Simulation summary

Crystal & Method & Remark & Harmonic Gibbs free energy of adsorption at 10 Pa and 200 °C [eV] & Harmonic Gibbs free energy of adsorption at 10 Pa and 300 °C [eV] & Harmonic Gibbs free energy of adsorption at 10 Pa and 400 °C [eV] \\
\hline
MoO2Br2 adsorbed on Mo(321) & RPBE//rev-vdW-DF2 & the same calculation in rev-vdW-DF2 missed its lab check on binding energies; some starts fell apart, so it may be short-lived & -2.99 & -2.70 & -2.41 \\